Calculated properties

monoclinic HfO2, carbon at an interstitial site (C_i), net magnetization 0 μB (q = 0), 1 μB (q = -1), metastable geometry for q = 0 / hybrid DFT (HSE06) (remark: one charge is never the lowest (negative U)) / (0/−) acceptor level above the valence band: 3.75 eV / (0/−) acceptor level below the conduction band: 1.97 eV
alpha-quartz GeO2, hydrogen-hydrogen pair (H_i–H_i), most favourable atomic arrangement for each defect charge / DD-r2SCAN (remark: the pair may not be bound; not checked against measurements) / (2+/0) transition level above the valence band: 4.74 eV / shift per unit pressure of the (+2/0) defect level measured from the valence band edge, E_T − E_V: 61 meV/GPa / d[E_C − ε(+2/0)]/dP: -14 meV/GPa
rock-salt MgO, palladium substituting for magnesium (Pd_Mg), most favourable atomic arrangement for each defect charge / DD-r2SCAN (remark: not checked against measurements) / (+/0) donor level above the valence band: 2.98 eV / shift per unit pressure of the (+1/0) defect level measured from the valence band edge, E_T − E_V: 15 meV/GPa / d[E_C − ε(+1/0)]/dP: 50 meV/GPa
wurtzite CdS in P63mc, interstitial Al / DD-RSH-CAM + a hydrogenic model with r2SCAN's band mass (remark: a lower state may be missing; the guest may have taken a host atom's site; this method missed its lab check) / (+/0) donor level above the valence band: 2.78 eV / (+/0) donor level below the conduction band: 0.03 eV
wurtzite GaN, calcium-vacancy pair (Ca_Ga–Va_N), net spin moment: 0 μB for charge +2, 1 μB for charge +1 / DFT (r2SCAN) (remark: this method missed its lab check) / (2+/+) double donor level above the valence band: 0.32 eV / (2+/+) double donor level below the conduction band: 2.04 eV
cubic Y2O3 in Ia-3, Si on Y's site next to interstitial H, in its lowest form at each charge / hybrid DFT (HSE06) (remark: its two charges lie on unlike sites or axes; not checked against measurements) / (2+/0) transition level above the valence band: 3.60 eV / shift per unit pressure of the (+2/0) defect level measured from the valence band edge, E_T − E_V: 32 meV/GPa / d[E_C − ε(+2/0)]/dP: -3 meV/GPa
β-Si3N4 in P63/m, phosphorus substituting for nitrogen (P_N), N site surrounded by 3 Si atoms averaging 1.73 Å away, m_tot(q = +2) = 0 μB, m_tot(q = +1) = 1 μB / hybrid DFT (HSE06) (remark: one charge is never the lowest (negative U)) / (2+/+) double donor level above the valence band: 1.65 eV / (2+/+) double donor level below the conduction band: 4.11 eV
alpha-AlF3, tantalum at an interstitial site (Ta_i) / hybrid DFT (HSE06) (remark: a lower state may be missing; spin-orbit coupling matters here, and is left out; less sure for a partly filled d or f shell; a charge may not be stable; the host's gap may be too narrow; this method missed its lab check) / (0/−) acceptor level above the valence band: 9.13 eV / (0/−) acceptor level below the conduction band: 1.40 eV / (−/2−) double acceptor level above the valence band: 9.25 eV / (−/2−) double acceptor level below the conduction band: 1.28 eV
C on As's site in free-standing monolayer arsenene (buckled honeycomb) / r2SCAN+rVV10 (remark: such values missed their lab check) / (+/0) donor level above the valence band: -0.05 eV / (+/0) donor level below the conduction band: 1.97 eV / defect level ε(+1/0) with respect to the vacuum level: -5.72 eV / (0/−) acceptor level above the valence band: 1.73 eV / (0/−) acceptor level below the conduction band: 0.19 eV / defect level ε(0/-1) with respect to the vacuum level: -3.93 eV
GaAl7N8 in Cm, silicon substituting for aluminum (Si_Al), atomically ordered alloy, substitution at the 4b Wyckoff site, 4 neighbouring N atoms, average site–N distance 1.89 Å / DD-RSH-CAM + a hydrogenic model with r2SCAN's band mass (remark: this method missed its lab check) / (+/0) donor level above the valence band: 5.93 eV / (+/0) donor level below the conduction band: 0.06 eV
adatom of H on free-standing puckered monolayer GeSe / r2SCAN+rVV10+SOC (remark: one charge is never the lowest in HSE06 (negative U); such values missed their lab check) / (+/0) donor level above the valence band: 0.87 eV / (+/0) donor level below the conduction band: 0.69 eV / defect level ε(+1/0) with respect to the vacuum level: -4.10 eV / (0/−) acceptor level above the valence band: 0.74 eV / (0/−) acceptor level below the conduction band: 0.82 eV / defect level ε(0/-1) with respect to the vacuum level: -4.23 eV
Cr on Mo's site beside a vacancy of Se in free-standing monolayer 2H-MoSe2 / hybrid DFT (HSE06) (remark: such values missed their lab check) / (+/0) donor level above the valence band: 0.11 eV / (+/0) donor level below the conduction band: 1.86 eV / defect level ε(+1/0) with respect to the vacuum level: -5.61 eV / (0/−) acceptor level above the valence band: 1.03 eV / (0/−) acceptor level below the conduction band: 0.95 eV / defect level ε(0/-1) with respect to the vacuum level: -4.70 eV
an extra Tl atom in hydrogenated amorphous silicon carbonitride (SiCN:H) with 39% H, mean over cells' lowest sites / r2SCAN+rVV10 on r2SCAN geometries (remark: not checked against measurements; the glass is a bond-switching model; a charge between them is left out, as it didn't stay on the guest; inside a band) / (3+/+) transition level above the valence band: -0.47 eV
MgAl2O4 spinel, molybdenum substituting for magnesium (Mo_Mg) / r2SCAN with HSE06 band edges (remark: less sure for a partly filled d or f shell; a charge may not be stable; the host's gap may be too narrow) / (−/2−) double acceptor level above the valence band: 7.05 eV / (−/2−) double acceptor level below the conduction band: 0.13 eV
an adatom of Pd on free-standing monolayer 1T-PtSe2 / dielectric-dependent range-separated hybrid r2SCAN (remark: such values missed their lab check) / (+/0) donor level above the valence band: 0.50 eV / (+/0) donor level below the conduction band: 1.98 eV / defect level ε(+1/0) with respect to the vacuum level: -5.94 eV / (0/−) acceptor level above the valence band: 2.23 eV / (0/−) acceptor level below the conduction band: 0.24 eV / defect level ε(0/-1) with respect to the vacuum level: -4.21 eV
diamond cubic Si in Fd-3m, Cl on Si's site, net spin 0 μB at charge +1 and 1 μB at charge 0 / hybrid DFT (HSE06) (remark: the spin is unsure; may be a broken-symmetry spin state) / (+/0) donor level above the valence band: 0.76 eV / (+/0) donor level below the conduction band: 0.38 eV